First-principles data

zinc-blende ZnSe, Ge at the Se position (GeSe) by r²SCAN with HSE06 band edges + a polaron self-interaction correction (remark: may be too deep; the host's gap may be too narrow) => transition level above valence band (-1/-2) 2.06 eV, transition level below conduction band (-1/-2) 0.36 eV
the first transition state in the aqueous cleavage of the Sn-O bond of Sn(OH)3-OSi(OH)3 (a cluster model of a silicate of Sn) by H2O2 (keeping its O-O bond), 3 further explicit waters, etchant at 1 mol/L, a path on which the metal first binds the new group; at this point: Sn-O forms by B3LYP-D4/C-PCM => Sn-O distance (bond to the leaving group) 2.027 Å, magnitude of the imaginary frequency 83 cm-1, Sn-O distance (forming bond) 3.177 Å, angle between the forming bond and the bond to the leaving group 89 degrees
non-crystalline Ga-Zn oxide of metal composition Ga:Zn = 5:1, Ga atom (neighbours O at 1.81, 1.82, 1.82 and 1.93 Å; nearest metal Ga at 2.87 Å; 3.09 Å from the defect) at an O vacancy holding one H (charge 0; as H on metal; the missing O was bonded to 2 Ga and 1 Zn; nearest metals Ga at 1.8 Å, Ga at 2.0 Å, Zn at 2.4 Å, Ga at 3.1 Å and Ga at 3.1 Å) by HSE06 on r²SCAN geometries (remark: a learned potential made the glass; this form is never the stable one in HSE06) => net s spin on the atom (in its PAW sphere) -0.002 electrons, net p spin on the atom (in its PAW sphere) -0.003 electrons, net d spin on the atom (in its PAW sphere) 0.000 electrons
m-Hf$_{0.5}$Zr$_{0.5}$O$_2$ (space group P21/c) with substitutional Gd at 6.25% and Ti at 3.12% of cation sites plus charge-compensating vacancies at 1.56% of O sites, cell and ions relaxed to zero stress, single Zr$_{15}$Hf$_{14}$Gd$_2$TiO$_{63}$ SQS cell by DFT (LDA) (remark: not checked against measurements) => energy relative to the polar Pca21 phase -35.6 meV per formula unit